DFT results

| crystal | case | theory | remark | result |
|---|---|---|---|---|
| substrate-free Hf₀.₅Zr₀.₅O₂ film 8 cation layers thick, cut parallel to the (112) plane of the tetragonal P42/nmc crystal | indexed using lattice parameters 3.6, 3.6 and 5.2 Å, alternating planes of hafnium and zirconium, uptake of 3 HCl per 37 Å² cell on each face | r2SCAN+rVV10 | not checked against measurements; it may have no barrier to the lower form; sensitive to the arrangement of H; only metastable | mean nearest-neighbor cation–anion distance in cation layer 1 from the face with higher E_vac 2.247 angstrom; mean nearest-neighbor cation–anion distance in cation layer 2 from the face with higher E_vac 2.120 angstrom; mean nearest-neighbor cation–anion distance in cation layer 3 from the face with higher E_vac 2.188 angstrom; mean nearest-neighbor cation–anion distance in cation layer 4 from the face with higher E_vac 2.125 angstrom; mean nearest-neighbor cation–anion distance in cation layer 5 from the face with higher E_vac 2.160 angstrom; mean nearest-neighbor cation–anion distance in cation layer 6 from the face with higher E_vac 2.117 angstrom |
| isolated HfO₂(101) slab of 6 cation layers cleaved from the bulk polar orthorhombic Pmn21 phase | 3.4 × 5.1 × 3.8 Å indexing cell, 1 H₂O adsorbed per 26 Å² cell on both top and bottom faces, faces labelled by as-cut polarization | r2SCAN+rVV10 | not checked against measurements; the film left that phase as it relaxed, and what it became depends on the search | average bond distance in metal layer 1 counting from the positively polarised surface 2.082 angstrom; average bond distance in metal layer 2 counting from the positively polarised surface 2.130 angstrom; average bond distance in metal layer 3 counting from the positively polarised surface 2.142 angstrom; average bond distance in metal layer 4 counting from the positively polarised surface 2.142 angstrom; average bond distance in metal layer 5 counting from the positively polarised surface 2.137 angstrom; average bond distance in metal layer 6 counting from the positively polarised surface 2.115 angstrom |
| a free-standing (100) film of 6 cation layers cut from cubic (Fm-3m) ZrO2 | with 2 H2O taken up on each face per 26 Å² cell | r2SCAN+rVV10 | not checked against measurements; the film left that phase as it relaxed, and what it became depends on the search; sensitive to the arrangement of H | mean nearest-neighbor cation–anion distance in cation layer 1 from the face with higher E_vac 2.197 angstrom; mean nearest-neighbor cation–anion distance in cation layer 2 from the face with higher E_vac 2.139 angstrom; mean nearest-neighbor cation–anion distance in cation layer 3 from the face with higher E_vac 2.169 angstrom; mean nearest-neighbor cation–anion distance in cation layer 4 from the face with higher E_vac 2.172 angstrom; mean nearest-neighbor cation–anion distance in cation layer 5 from the face with higher E_vac 2.136 angstrom; mean nearest-neighbor cation–anion distance in cation layer 6 from the face with higher E_vac 2.199 angstrom |